DFT results

(101)-oriented α-cristobalite SiO2 with a single-silanol surface concentration of 4.9 × 10¹⁴ cm⁻², N atom (in C6H17N3Zr; bonded to 2 C and Zr; N-C 1.35 to 1.46 Å, N-Zr 2.10 Å) of the adsorbed product of the step O-Zr(NMe2)3* + H → O-Zr(NMe2)2(NMeCH2)* + H2 (earlier: Zr(NMe2)4 binds at O-H and loses NMe2 as HNMe2), coverage 0.61 per nm² by HSE06 ΔSCF on r2SCAN+rVV10 geometries (remark: not checked against measurements; the product may have lower forms) => nitrogen 1s binding energy minus that of nitrogen bonded to 2 carbon atoms and one zirconium atom in gaseous Zr(NMe2)4 0.59 eV